| Compound | Symmetry | Theory | Largest spin moment on one atom [μB] |
|---|---|---|---|
| Mn2BaF6 | P-31m, No. 162 | DSH | 4.718 |
| NiPbC2O6 | R-3m, No. 166 | PBEsol | 1.602 |